Calculations on the reaction Mo((CH3)3CN)2(N(CH3)2)2* + O* → Mo((CH3)3CN)2(CH3NCH2)(N(CH3)2)* + OH* on Mo(110) precovered with 9.1 O per nm² (surface cell area 1.75 nm²) with harmonic transition-state theory on RPBE//rev-vdW-DF2 (remark: the layer rearranges into a higher form than its reference, and a lower one may exist; may be too fast, as any rise to the separated fragments isn't counted) yield a base-10 logarithm of the per-site forward rate constant in s⁻¹ at 200 °C and unit coverages of -1.5, a base-10 logarithm of the per-site forward rate constant in s⁻¹ at 300 °C and unit coverages of 1.0 and a base-10 logarithm of the per-site forward rate constant in s⁻¹ at 400 °C and unit coverages of 2.8.
Calculations on an O atom (bonded to 1 In, 1 Ga and 2 Zn; 2.80 Å from the defect) at an O vacancy (charge 0; the missing O was bonded to 1 In, 1 Ga and 2 Zn; nearest metals Zn at 1.7 Å, Ga at 1.8 Å, Zn at 2.3 Å, In at 2.4 Å and Zn at 2.9 Å) in amorphous InGaZnO4 (cooled at 3 K/ps) with LAK on r2SCAN geometries (remark: such values missed their lab check; a learned potential made the glass) yield a C_Q(¹⁷O) of -1.58 MHz.
With transition-state theory on HSE06-D3(BJ)//r2SCAN+rVV10, we obtain for the reaction [C2H2O2]H* + RuO4 → [C2H2O2]ORuO2(OH)* at a full inhibitor layer of acetic acid (bound by AcOH + OH* → C2H3O2* + H2O; 3.4 per nm²), less one molecule per cell, on amorphous SiO2 with 4.1 OH per 100 Å² of surface (1.45 nm² slab cell, gas phase at 10 Pa) (remark: not checked against measurements; its electronic state is in doubt; one patch of a glass that a learned potential made; the slab has a lower form; with estimated vibrations) a base-10 logarithm of the per-site net rate in s⁻¹ at 150 °C, assuming no competing reactions of -10.0, a base-10 logarithm of the per-site net rate in s⁻¹ at 250 °C, assuming no competing reactions of -8.2 and a base-10 logarithm of the per-site net rate in s⁻¹ at 350 °C, assuming no competing reactions of -6.9.
With r2SCAN+rVV10, we obtain for wurtzite GaP, 180° domain wall, (11-20) wall plane (armchair-type inversion domain boundary (IDB)) (remark: not checked against measurements; small changes of the gap are unreliable) a calculated band gap (of a single domain, on the supercell's k-mesh) of 1.74 eV, a calculated band gap (with the walls, on the supercell's k-mesh) of 1.74 eV, a valence-band offset relative to a single domain of -0.03 eV and a conduction band minimum relative to that of a single domain of -0.03 eV.